{"formula": "CdPbSTe", "sg": "R3m, no. 160", "xc": "PET-MAD-S 1.6 (machine-learned potential)", "heat of formation [eV/atom]": -0.56}
{"formula": "Ga3TeSeS", "case": "2D sheet", "xc": "rSCAN", "remark": "doubtful: it includes the strain energy of another functional's geometry", "heat of formation [eV/atom]": -0.61}
{"formula": "NaLi2TlTe3", "sg": "P4/mmm", "xc": "DFT-PBE", "heat of formation [eV/atom]": -0.50}
{"formula": "Cd2Pb3SeTe4", "sg": "R-3m, no. 166", "xc": "DFT-PBEsol", "heat of formation [eV/atom]": -0.36}
{"formula": "corundum-type In2O3", "sg": "R-3c, no. 167", "xc": "rev-vdW-DF2", "remark": "doubtful: it includes the strain energy of another functional's geometry", "heat of formation [eV/atom]": -1.73, "observed": "formation enthalpy -1.9193 eV/atom (α, 298 K)"}
{"formula": "HfCaTe3", "sg": "Pnma, no. 62", "xc": "DFT-PBEsol", "heat of formation [eV/atom]": -1.07}
{"formula": "Sc2AlGaO6", "sg": "R3", "xc": "MACE-MPA-0 (machine-learned potential)", "heat of formation [eV/atom]": -3.09}
{"formula": "YB6", "sg": "Pm-3m, no. 221", "xc": "DFT-r2SCAN", "heat of formation [eV/atom]": -0.47}
{"formula": "ilmenite-type MgSnO3", "sg": "R-3", "xc": "revTPSS", "remark": "doubtful: it includes the strain energy of another functional's geometry", "heat of formation [eV/atom]": -2.22}
{"formula": "Nb4TaVC2N4", "sg": "Cm", "xc": "MACE-MPA-0 (machine-learned potential)", "heat of formation [eV/atom]": -0.74}
{"formula": "InAl7P2As2Sb4", "sg": "Cm, no. 8", "xc": "PBE+D3", "heat of formation [eV/atom]": -0.31}
{"formula": "Nb3TaCN3", "sg": "Pmm2, no. 25", "xc": "SevenNet-0 (machine-learned potential)", "heat of formation [eV/atom]": -0.78}